DFT results

ScTiCu4Al2 (space group P4/mmm, #123), Hg_Al (14-fold site), 1-in-8 replacement | DFT (LDA) (remark: doubtful: it includes the strain energy of another functional's geometry) | ΔE_sub: 0.59 eV
Ba5InSi2 (space group Fmmm, #69), Al_In, 1-in-4 replacement | DFT (r2SCAN) | ΔE_sub: 0.99 eV
Ga4N3P (space group Pm, #6), As_N (site 3 of 3), 1-in-12 replacement | hybrid DFT (HSE06) (remark: doubtful: it includes the strain energy of another functional's geometry) | ΔE_sub: 0.98 eV
WAlO4 (space group C2/m, #12), Ir_W, 1-in-6 replacement | DFT (r2SCAN) | ΔE_sub: 4.52 eV
Mg2HfIn (space group P4/mmm, #123), Zr_Hf, 1-in-8 replacement | hybrid DFT (HSE06) | ΔE_sub: -0.51 eV
LaCu4Ga6 (space group P-6m2, #187), Pb_Ga (12-fold site), 1-in-18 replacement | r2SCAN-L (remark: doubtful: it includes the strain energy of another functional's geometry) | ΔE_sub: 1.24 eV
Y2Pt4NiGa3 (space group C222, #21), Au_Pt (site 2 of 3), 1-in-12 replacement | DFT (r2SCAN) | ΔE_sub: 1.11 eV
PtTa2S6 (space group C2/m), As substituting for S (site 1 of 3), 1 in 18 | optB88-vdW (remark: doubtful: it includes the strain energy of another functional's geometry) | ΔE_sub: 1.75 eV
BaMg6Zn4 (space group P-6m2, #187), In_Zn (8-fold site), 1-in-12 replacement | rVV10 (remark: doubtful: it includes the strain energy of another functional's geometry) | ΔE_sub: -0.09 eV
chalcopyrite MgGeAs2, Ga_Ge, 1-in-8 replacement | DFT (r2SCAN) | ΔE_sub: 0.17 eV
In2Ge2O7 (space group Fd-3m, #227), P_O (2-fold site), 1-in-28 replacement | DFT-PBEsol (remark: doubtful) | ΔE_sub: 6.19 eV
Bi2TiO5 (space group Cmc2_1, #36), S_O (1-fold site), 1-in-20 replacement | DFT (r2SCAN) (remark: doubtful: the cell isn't fully relaxed) | ΔE_sub: 2.65 eV
Pt2In3 (space group P-3m1, #164), Bi_In (6-fold site), 1-in-18 replacement | PET-OMat-S (machine-learned potential) | ΔE_sub: 1.01 eV
In7PAsSb5 (space group P1, #1), Bi_Sb (site 4 of 5), 1-in-10 replacement | DFT (r2SCAN) | ΔE_sub: 0.38 eV
TaWSSe3 (space group P-3m1, #164), Sb_Se (site 2 of 3), 1-in-18 replacement | DFT (r2SCAN) (remark: doubtful: it includes the strain energy of another functional's geometry) | ΔE_sub: 2.26 eV
CoIrSi4 (space group P4/mmm), Au substituting for Ir, 1 in 4 | LAK (remark: doubtful: it includes the strain energy of another functional's geometry) | ΔE_sub: 2.41 eV
AuZnGe (space group F-43m, #216), Cd_Au, 1-in-8 replacement | PET-OMat-S (machine-learned potential) | ΔE_sub: 1.07 eV
VTaCSi (space group P-3m1, #164), B_C (next to 6 V), 1-in-8 replacement | DFT (r2SCAN) | ΔE_sub: 0.29 eV
SnSb11 (space group P3m1, #156), Ga_Sn, 1-in-4 replacement | PET-OMat-S (machine-learned potential) | ΔE_sub: 0.23 eV
La6Ge3I5 (space group P-1), Te substituting for I (site 2 of 3), 1 in 10 | rev-vdW-DF2 (remark: doubtful: it includes the strain energy of another functional's geometry) | ΔE_sub: 1.12 eV
Sc4IrZn3 (space group P4/mmm, #123), W_Sc, 1-in-16 replacement | hybrid DFT (HSE06) (remark: doubtful: it includes the strain energy of another functional's geometry) | ΔE_sub: 2.48 eV
Zr3In2Al (space group P4/mmm, #123), Zn_Al, 1-in-4 replacement | r2SCAN+SOC (remark: doubtful: it includes the strain energy of another functional's geometry) | ΔE_sub: 0.48 eV
1T-ZrTe2, Ag_Zr, 1-in-9 replacement | PET-OMat-S (machine-learned potential) (remark: doubtful: it includes the strain energy of another functional's geometry) | ΔE_sub: 3.70 eV
chalcopyrite MgGeP2, Au_Mg, 1-in-10 replacement | DFT (r2SCAN) | ΔE_sub: 1.90 eV
Zr5Ti3N8 (space group Cmm2, #35), Ta_Zr (site 1 of 4), 1-in-10 replacement | r2SCAN+SOC (remark: doubtful: it includes the strain energy of another functional's geometry) | ΔE_sub: 1.48 eV
alpha-As2Te3, Pt_As (6-fold site), 1-in-12 replacement | MACE-MPA-0+D3(BJ) (machine-learned potential) | ΔE_sub: -0.76 eV
SrScAgTe3 (space group P2_1/m, #11), Cd_Ag, 1-in-4 replacement | DFT-PBEsol | ΔE_sub: 0.49 eV
Hf3CrAl2C2 (space group P3m1, #156), B_C (next to 3 Cr and 3 Hf), 1-in-8 replacement | DFT-PBEsol | ΔE_sub: 0.47 eV
double perovskite Ba2MgUO6, F_O, 1-in-18 replacement | vdW-DF2 (remark: doubtful: it includes the strain energy of another functional's geometry) | ΔE_sub: -0.93 eV
Cu3Au-type PdCu3, Ir_Pd, 1-in-8 replacement | hybrid DFT (HSE06) | ΔE_sub: 1.32 eV
LaZnC (space group C2/m, #12), Al_Zn, 1-in-8 replacement | SevenNet-0 (machine-learned potential) | ΔE_sub: -0.24 eV
Pd2AuCu3 (space group P4/mmm, #123), Zn_Pd, 1-in-8 replacement | DFT (r2SCAN) | ΔE_sub: -0.12 eV